Computed values

According to PET-OMat-S (machine-learned potential), HfV3 [Fm-3m] has an atomic volume of 15.6 Å³ per atom.
At the v2-sregTM level, PdP2S6 [C2] (remark: doubtful) shows an orientationally averaged effective hole mass (harmonic average) of 0.959 m₀.
At the HSE level, a neutral silicon vacancy (site 6 of 8) in monoclinic Si₂CGe [Cm, No. 8] (48-atom cell, from the pure elements) (remark: doubtful: it includes the strain energy of another functional's geometry) shows a formation energy of 3.49 eV.
According to r²SCAN+D3(BJ), a chlorine dopant on a selenium site in hexagonal SnSSe [P6₃mc, No. 186] (25% Cl) has a unit cell dimension a of 3.755 Å, a c lattice constant of 12.20 Å, a mean dopant-site bond length (CN = 3) of 2.812 Å and a volumetric strain based on volume per atom of 0.599 %.
At the r²SCAN+D3(BJ)-ATM level, Ge substituting for As (site 1 of 4) in CdAl4As4Se [R3m] (1 in 16) (remark: doubtful: the moment doesn't fit the electron count, so bands are partly filled on this k-mesh) shows a net μ_spin per cell of 0.777 μB and a maximum site-projected spin moment of 0.193 μB.
At the DFT-LDA level, monoclinic CuSnBiTe₃ (010) [P2₁/m, No. 11] (8.5 Å film) shows a calculated lowest direct bandgap of 0.961 eV.
According to GGA-PBEsol, tetragonal CoPtCu₂ (100) [I-4m2, No. 119] (7.4 Å film) has a DOS near E_F (about ±0.2 eV) of 1.011 states/eV per atom, a spin polarisation near the Fermi level of -66.16 % and a maximum site-projected spin moment of 1.892 μB.
At the HSE level, a neutral oxygen vacancy (site 3 of 3) in monoclinic LaTeO₄F [C2/m, No. 12] (28-atom cell, from the pure elements) shows a formation energy of 1.00 eV.
According to r²SCAN+D3(BJ), a sheet of monoclinic YHSe₂ [P2₁/m, No. 11] (2 layers) has a VBM depth below vacuum of 6.23 eV.
According to HSE12, pyroxene-type iron metagermanate (001) (7.5 Å film) has a maximum site-projected spin moment of 3.617 μB.
At the r²SCAN level, tetragonal LaAuAl₆ [P4/mmm, No. 123] shows an atomic volume of 20.0 Å³ per atom.
At the optPBE-vdW level, a sheet of ilmenite-type SnTiO₃ (1 layer) shows a conduction band minimum below the vacuum level of 3.28 eV.